At the r²SCAN level, dilute-limit Sn incorporation in tetragonal CaLa2Mg3 (space group P4/mmm, tetragonal) (remark: it replaces Mg; with a chemical potential of -0.23 eV for the replaced atom) shows a solution energy relative to the elemental solute of -1.81 eV.

According to HSE06, P on the Ge site (P_{Ge}) in α-quartz GeO2 (space group P3121, trigonal) has a total spin moment for q = +1 of 0 Bohr magnetons.

According to HSE06, a statistically disordered mixed crystal of Ga1.875As0.125O3 (space group C2/m, monoclinic) has a calculated Eg (with SOC) of 2.73 eV.

According to r²SCAN, Si on the Al site adjacent to a H interstitial (Si_{Al}–H_{i}) in AlAs has a binding energy Eb (positive if bound) for Si_{Al} (q = +1) + H_{i} (q = +1) ⇌ (Si_{Al}-H_{i}) (q = +2) of -0.35 eV and a binding energy Eb (positive if bound) for Si_{Al} (q = +1) + H_{i} (q = -1) ⇌ (Si_{Al}-H_{i}) (q = 0) of 0.68 eV.

At the r²SCAN level, the orthorhombic CaPdIn4 (100) surface (space group Cmcm, orthorhombic) (CaPdIn4-terminated, with CaPdIn4 beneath) shows a scalar surface stress ½ Tr f (positive if tensile) of 1.2 N/m.

At the HSE06 level, Si on the In site adjacent to a P vacancy defect (Si_{In}–Vac_{P}) in InP (remark: shallow levels aren't counted) shows a most positive stable net charge of 3 e and a lowest stable charge state of 0 e.

At the r2SCAN+rVV10 level, the monoclinic La4GeSb2Se (10-1) surface (space group P2/m, monoclinic) (La-terminated, with SbSe beneath) shows a work function of 3.2 eV.

According to r2SCAN+rVV10, HfSe3 (space group P21/m) has a formation energy of -1.2 eV atom⁻¹.